First-principles data

Calculations on Ca3YRh8 [R3m] with r2SCAN yield an elastic constant C11 of 227 GPa, an elastic constant C12 of 106 GPa, an elastic constant C13 of 99.5 GPa, an elastic constant C33 of 236 GPa, an elastic constant C44 of 52.0 GPa and an elastic constant C14 of -10.6 GPa.
With r2SCAN, we obtain for Sr3Ga2Al4 [C2/m] an elastic constant C11 of 87.1 GPa, an elastic constant C12 of 26.3 GPa, an elastic constant C13 of 16.8 GPa, an elastic constant C22 of 107 GPa, an elastic constant C23 of 27.7 GPa and an elastic constant C33 of 82.1 GPa.
With r2SCAN, we obtain for CaBi2Al2O7 [R32] an elastic constant C11 of 124 GPa, an elastic constant C12 of 74.0 GPa, an elastic constant C13 of 21.5 GPa, an elastic constant C33 of 114 GPa, an elastic constant C44 of 19.6 GPa and an elastic constant C14 of 1.4 GPa.
Calculations on Ca2AlNbO6 [P21/c] with r2SCAN yield an elastic constant C11 of 328 GPa, an elastic constant C12 of 119 GPa, an elastic constant C13 of 121 GPa, an elastic constant C22 of 324 GPa, an elastic constant C23 of 119 GPa and an elastic constant C33 of 329 GPa.
Calculations on Y8GeSe4S3 [R-3m] with r2SCAN yield an elastic constant C11 of 150 GPa, an elastic constant C12 of 43.8 GPa, an elastic constant C13 of 60.6 GPa, an elastic constant C33 of 131 GPa, an elastic constant C44 of 69.7 GPa and an elastic constant C14 of -25.7 GPa.
With r2SCAN, we obtain for olivine-type NaSmGeO4 an elastic constant C11 of 147 GPa, an elastic constant C12 of 63.9 GPa, an elastic constant C13 of 62.0 GPa, an elastic constant C22 of 147 GPa, an elastic constant C23 of 58.8 GPa and an elastic constant C33 of 144 GPa.
Calculations on La3Mg7Ge4 [C2/m] with r2SCAN yield an elastic constant C46 of 0.5 GPa.
Calculations on CaIrSi [P4/nmm] with r2SCAN yield an elastic constant C11 of 218 GPa, an elastic constant C12 of 74.9 GPa, an elastic constant C13 of 47.7 GPa, an elastic constant C33 of 73.6 GPa, an elastic constant C44 of 48.3 GPa and an elastic constant C66 of 111 GPa.
With r2SCAN+U, we obtain for CeCu3Mn4O12 [Im-3] an elastic constant C11 of 309 GPa, an elastic constant C12 of 165 GPa and an elastic constant C44 of 99.3 GPa.
Calculations on BiCrO4F [C2/m] with r2SCAN yield an elastic constant C44 of 12.9 GPa, an elastic constant C55 of 31.6 GPa, an elastic constant C66 of 0.2 GPa, an elastic constant C15 of 9.9 GPa, an elastic constant C25 of -4.9 GPa and an elastic constant C35 of 5.5 GPa.
Calculations on CaLaCrSnO6 [Pc] with r2SCAN+U yield an elastic constant C11 of 293 GPa, an elastic constant C12 of 133 GPa, an elastic constant C13 of 122 GPa, an elastic constant C22 of 279 GPa, an elastic constant C23 of 109 GPa and an elastic constant C33 of 300 GPa.
Calculations on Ba4IrO6 [R-3c] with r2SCAN yield an elastic constant C11 of 130 GPa, an elastic constant C12 of 67.5 GPa, an elastic constant C13 of 55.7 GPa, an elastic constant C33 of 175 GPa, an elastic constant C44 of 38.5 GPa and an elastic constant C14 of 1.8 GPa.
With r2SCAN+rVV10, we obtain for C6H12CoN8O8 [P-1] an elastic constant C11 of 22.1 GPa, an elastic constant C12 of 17.7 GPa, an elastic constant C13 of 16.2 GPa, an elastic constant C22 of 71.4 GPa, an elastic constant C23 of 21.7 GPa and an elastic constant C33 of 41.4 GPa.
With r2SCAN, we obtain for CaAlSiH [P3m1] an elastic constant C11 of 158 GPa, an elastic constant C12 of 49.7 GPa, an elastic constant C13 of 23.5 GPa, an elastic constant C33 of 68.7 GPa, an elastic constant C44 of 38.9 GPa and an elastic constant C14 of -13.0 GPa.
Calculations on LiNdGe2 [Pnma] with r2SCAN yield an elastic constant C11 of 73.9 GPa, an elastic constant C12 of 41.1 GPa, an elastic constant C13 of 33.7 GPa, an elastic constant C22 of 154 GPa, an elastic constant C23 of 38.1 GPa and an elastic constant C33 of 128 GPa.
Calculations on BiIrSe [P213] with r2SCAN yield an elastic constant C11 of 253 GPa, an elastic constant C12 of 65.9 GPa and an elastic constant C44 of 66.6 GPa.
With r2SCAN, we obtain for Cu2O(SeO3)-II an elastic constant C44 of 38.0 GPa, an elastic constant C55 of 18.5 GPa, an elastic constant C66 of 35.2 GPa, an elastic constant C15 of 4.2 GPa, an elastic constant C25 of 1.6 GPa and an elastic constant C35 of 1.2 GPa.
With r2SCAN, we obtain for La2Mg6Ga3 [P-62m] an elastic constant C11 of 77.8 GPa, an elastic constant C12 of 36.5 GPa, an elastic constant C13 of 28.5 GPa, an elastic constant C33 of 92.3 GPa and an elastic constant C44 of 25.7 GPa.
Calculations on Ba3S4I2 [C2/c] with r2SCAN+rVV10 yield an elastic constant C44 of 13.1 GPa, an elastic constant C55 of 21.2 GPa, an elastic constant C66 of 16.3 GPa, an elastic constant C15 of 3.5 GPa, an elastic constant C25 of -0.1 GPa and an elastic constant C35 of -0.4 GPa.
With r2SCAN+rVV10, we obtain for In3BiSe [P21/m] an elastic constant C44 of 19.4 GPa, an elastic constant C55 of 15.2 GPa, an elastic constant C66 of 15.1 GPa, an elastic constant C15 of -4.8 GPa, an elastic constant C25 of 2.3 GPa and an elastic constant C35 of 3.8 GPa.
With r2SCAN+U, we obtain for Mn7F18 [P-1] an elastic constant C44 of 20.5 GPa, an elastic constant C55 of 8.7 GPa, an elastic constant C66 of 18.1 GPa, an elastic constant C14 of 2.3 GPa, an elastic constant C15 of -4.1 GPa and an elastic constant C16 of -3.7 GPa.
With r2SCAN, we obtain for RuIrGaGe [F-43m] an elastic constant C11 of 411 GPa, an elastic constant C12 of 151 GPa and an elastic constant C44 of 55.3 GPa.
With r2SCAN, we obtain for Ag3TeS [P-1] an elastic constant C45 of -1.7 GPa, an elastic constant C46 of 1.4 GPa and an elastic constant C56 of -1.1 GPa.
With r2SCAN, we obtain for MgPd4Ag4 [I4/mmm] an elastic constant C11 of 210 GPa, an elastic constant C12 of 71.3 GPa, an elastic constant C13 of 109 GPa, an elastic constant C33 of 165 GPa, an elastic constant C44 of 60.0 GPa and an elastic constant C66 of 23.8 GPa.
Calculations on Rh2Pt8Zn [C2/m] with r2SCAN yield an elastic constant C46 of 0.7 GPa.
Calculations on Cs2SiS3 [C2/m] with r2SCAN+rVV10 yield an elastic constant C44 of 6.3 GPa, an elastic constant C55 of 11.5 GPa, an elastic constant C66 of 2.9 GPa, an elastic constant C15 of 7.1 GPa, an elastic constant C25 of 0.1 GPa and an elastic constant C35 of 0.1 GPa.
With r2SCAN, we obtain for Ca7Ge6 [Pnma] an elastic constant C44 of 39.1 GPa, an elastic constant C55 of 34.0 GPa and an elastic constant C66 of 35.3 GPa.
Calculations on GeB2O5 [P1] with r2SCAN+rVV10 yield an elastic constant C24 of 1.0 GPa, an elastic constant C25 of -0.6 GPa, an elastic constant C26 of 71.3 GPa, an elastic constant C34 of 1.0 GPa, an elastic constant C35 of -3.2 GPa and an elastic constant C36 of 5.0 GPa.
With r2SCAN, we obtain for YZn10Ga2 [Fmmm] an elastic constant C44 of 68.1 GPa, an elastic constant C55 of 28.2 GPa and an elastic constant C66 of 44.0 GPa.
Calculations on Ba4RhSbO8 [Cmmm] with r2SCAN yield an elastic constant C11 of 206 GPa, an elastic constant C12 of 59.4 GPa, an elastic constant C13 of 83.2 GPa, an elastic constant C22 of 194 GPa, an elastic constant C23 of 62.0 GPa and an elastic constant C33 of 207 GPa.
Calculations on KAgO [I4/mmm] with r2SCAN yield an elastic constant C11 of 59.2 GPa, an elastic constant C12 of 29.8 GPa, an elastic constant C13 of 16.1 GPa, an elastic constant C33 of 60.0 GPa, an elastic constant C44 of 8.6 GPa and an elastic constant C66 of 20.2 GPa.
With r2SCAN, we obtain for Ta3GeB [Cmcm] an elastic constant C11 of 347 GPa, an elastic constant C12 of 193 GPa, an elastic constant C13 of 125 GPa, an elastic constant C22 of 285 GPa, an elastic constant C23 of 160 GPa and an elastic constant C33 of 428 GPa.